First-principles data

DFT (PBEsol) predicts that NaLa5Te8 (space group #82) (window: 120 400) has a frequency of the most intense Raman mode in the 120–400 cm⁻¹ range of 121 cm⁻¹, an absolute Raman efficiency of the dominant line in the 120–400 cm⁻¹ window of 1318.6 10⁻⁹ per cm and steradian, a Raman efficiency summed over all non-longitudinal modes between 120 and 400 cm⁻¹ of 3432.6 10⁻⁹ per cm and steradian, an integrated intensity of the strongest Raman peak between 120 and 400 cm⁻¹ relative to the whole spectrum of 10 % and an ω_max(Γ) without LO-TO splitting of 140 cm⁻¹.

r2SCAN meta-GGA gives LuMoO4 (space group #2) (window: 120 400) (remark: with a line 91% as strong at 272 cm⁻¹) a frequency of the most intense Raman mode in the 120–400 cm⁻¹ range of 229 cm⁻¹.

r2SCAN meta-GGA gives Lu2ZrO5 (space group #63) (remark: with a line 93% as strong at 190 cm⁻¹) a frequency of the most intense Raman mode in the 120–400 cm⁻¹ range of 134 cm⁻¹.

r2SCAN meta-GGA gives GaVO4 (space group #82) (remark: with a line 89% as strong at 309 cm⁻¹) a frequency of the most intense Raman mode in the 120–400 cm⁻¹ range of 283 cm⁻¹.